At the PBEsol level, a (100)-oriented surface of MgPt₂Si₂ in No. 12 (9.9 Å slab) shows a DOS within ~0.2 eV of EF of 0.271 states/eV per atom.
According to rSCAN, a (010) film of MoCr (~11 Å thick ({110} of the parent cubic lattice)) has a DOS within ~0.2 eV of EF of 0.857 states/eV per atom.
At the r2SCAN level, a (112̄0)-oriented surface of MnHgSe₂ in No. 166 (5.0 Å slab) shows a DOS within ~0.2 eV of EF of 0.311 states/eV per atom, a spin polarization near the Fermi level of 90.52 % and a max. atomic spin moment ms of 3.742 μ_B.
At the r2SCAN+D3(BJ) level, AgCu in No. 129 shows a DOS within ~0.2 eV of EF of 0.283 states/eV per atom.